Within DFT-r2SCAN, the (110) APB in boron nitride (BN) (space group F-43m) (after sliding sideways from the ideal structure, under 3% tensile strain along the plane's normal, counting the work against that constant stress, repeated every 30 Å) (remark: not checked against measurements) is found to have a computed bandgap narrowing of 1.159 eV, a ΔEv relative to the perfect crystal of 1.071 eV and an E_CBM − E_CBM(perfect crystal) of -0.088 eV.
Within HSE06 on r2SCAN geometries, the single Shockley stacking fault (4,2) on (0001) in SiC (space group P63mc) (6H polytype, Zhdanov numbers counted towards the Si face, under 3% compressive strain along the plane's normal, counting the work against that constant stress, repeated every 44 Å) (remark: not checked against measurements; a shift away from the gap comes only from the repetition) is found to have a computed bandgap narrowing of 0.240 eV, a ΔEv relative to the perfect crystal of -0.009 eV and an E_CBM − E_CBM(perfect crystal) of -0.249 eV.